Computed values

## m-HfO2, substitutional Lu on the Hf site paired with substitutional Nb on the Hf site, -1 charge state, S = 1/2, symmetry close to C1
DD-PBE0 on HSE06 geometries results
net spin magnetization summed over all Hf sites: 0.04 electrons
net spin magnetization summed over all Lu sites: 0.00 electrons
net spin magnetization summed over all Nb sites: 0.76 electrons
net spin magnetization summed over all O sites: 0.20 electrons

## In-Ga-Zn oxide (amorphous, 1:1:4 metal atomic ratio), O atom (bonded to 3 Zn; to 4 Zn without the defect; 3.34 Å from the defect) at an O vacancy with one H 3.4 Å away (charge -1; as H on metal; the missing O was bonded to 1 Ga and 2 Zn; the metals nearest to the vacant site are Zn at 1.6 Å, Zn at 1.7 Å, Zn at 2.1 Å, Zn at 2.2 Å and Zn at 3.3 Å)
r²SCAN results
remark: such values missed their lab check; a learned potential made the glass; it may ionize in a larger cell; metals trap two of the electrons, and in HSE06 such forms are almost never as stable as charge +1; includes a lasting rearrangement of the glass
¹⁷O quadrupole coupling constant (C_Q): 4.34 MHz
electric field gradient asymmetry parameter: 0.54

## the aqueous cleavage of the Si-H bond of SiH(SiH3)F-H (a cluster model of silicon) by OH⁻, 3 further explicit waters, etchant at 1 mol/L, associative path
LC-ωPBE-D3(BJ)/SMD//B3LYP-D4 results
remark: this method missed its lab check; the change with temperature is unreliable; another path, with a much lower barrier, may be taken instead; rough, as its top isn't a saddle
log10(k_Eyring/s⁻¹) per bond at 80 °C with 1 mol/L etchant: 6.6

## near-interface O interstitial in HfSiO4/Si(001), 0.5 Å into the Si from interface 2, the lower (001) face of Si against HfSiO4, bonded to 2 Si at charge 0
TASK results
remark: one site in one model; shallow levels aren't counted
Fermi-level-independent charge state within the band gap of Si: 0.00 e

## one Zn atom on free-standing monolayer 1H-WSe2 with a vacancy of one W and three of its Se neighbours (cut from the upper face), where it lands from below
r2SCAN+rVV10 results
Bader charge on the Zn atom: 0.41 e
local magnetic moment on the Zn atom from Hirshfeld partitioning: 0.00 μ_B
total magnetization: 0.0 μ_B
nearest-neighbour Zn–Se distance: 2.47 Å
nearest-neighbour Zn–W distance: 2.69 Å

## amorphous In-Zn oxide (In:Zn = 1:5), Zn atom (bonded to 4 O; 3.52 Å from the defect) at an O vacancy holding two H (charge +2; as one H on metal and a hydroxyl; the missing O was bonded to 4 Zn; nearest metals Zn at 1.9 Å, Zn at 2.0 Å, Zn at 2.2 Å, Zn at 2.4 Å and Zn at 2.7 Å)
r²SCAN results
remark: such values missed their lab check; a learned potential made the glass
C_Q (e²qQ/h) of ⁶⁷Zn: 17.6 MHz
electric field gradient asymmetry parameter: 0.48

## single Br atom interacting with a perfect free-standing monolayer of 1H-WSe2, where it comes down on the surface
HSE06-D3(BJ) on r2SCAN+rVV10 geometries results
total spin moment M_s: 1 μ_B
computed E_LUMO − E_HOMO at Γ (81 sheet atoms per periodic cell): 0.83 eV

## clean Re(0001), ordered monolayer of the thiol C10H5F17S (R-SH → RS* + ½ H2, R = 1H,1H,2H,2H-perfluorodecyl), coverage 3.81 molecules nm⁻², 1 per surface cell
rev-vdW-DF2 results
remark: not checked against measurements
ΔE_rxn per molecule (vs uncoated surface + gas, negative if favourable): -2.66 eV
reaction energy per unit area relative to the uncoated surface and gas-phase molecules (negative = favorable): -10.1 eV/nm²
φ (uncoated substrate): 5.28 eV

## As dangling bond (backed by two Ga and one As) with added OH near the interface of Al2O3 on As-terminated GaAs(001), 1.2 Å from interface 2 on the GaAs side, bottom As-terminated GaAs(001) surface in contact with Al2O3
HSE06 results
remark: one site in one model; a lower structure may be missing; the passivant also bonds to other atoms; the passivant doesn't stay bonded at the defect; the defect moves or rebonds away from this site; its depth differs with its charge; this method missed its lab check
0/-2 CTL relative to the GaAs VBM: 0.08 eV

## cubic BN (F-43m) with O on 3.12% of the N sites (2.7×10²¹ cm⁻³), periodic array of neutral dopants, at the undoped r2SCAN lattice, no spin-orbit coupling
LAK on r2SCAN geometries results
remark: not checked against measurements
unfolded-band spectral weight at k_F: 55 %
projection of the band onto O atoms at the Fermi surface: 8.6 %
Fermi-surface band character from the original atom on the dopant site, before substitution: 1.2 %

## a-Ga-Zn-O (cation ratio Ga:Zn = 2:1), Zn atom (bonded to 5 O; to 4 O without the defect; 2.53 Å from the defect) at interstitial H (charge -1; as a hydroxyl; nearest metals Ga at 2.5 Å, Zn at 2.5 Å, Zn at 2.5 Å, Ga at 3.0 Å and Ga at 3.0 Å)
r²SCAN results
remark: not checked against measurements; a learned potential made the glass; metals trap two of the electrons; includes a lasting rearrangement of the glass; without the cell's charged background, about 0.2 eV higher per unit of positive charge; with the core hole its sign may differ
initial-state Zn 1s core-level binding energy shift relative to the Zn average in the defect-free film: -0.16 eV
Zn 1s binding energy shift without final-state effects, relative to the same atom in the absence of the defect: -0.41 eV

## a-Ga-Zn-O (cation ratio Ga:Zn = 1:5), Ga atom (bonded to 4 O; 3.60 Å from the defect) at an O vacancy holding two H (charge +2; as one H on metal and a hydroxyl; the missing O was bonded to 2 Ga and 1 Zn; nearest metals Ga at 1.7 Å, Zn at 2.0 Å, Ga at 2.9 Å, Zn at 3.0 Å and Ga at 3.3 Å)
r²SCAN results
remark: not checked against measurements; a learned potential made the glass; without the cell's charged background, about 0.2 eV higher per unit of positive charge; with the core hole its sign may differ
initial-state Ga 1s core-level binding energy shift relative to the Ga average in the defect-free film: 0.24 eV
Ga 1s binding energy shift without final-state effects, relative to the same atom in the absence of the defect: 0.10 eV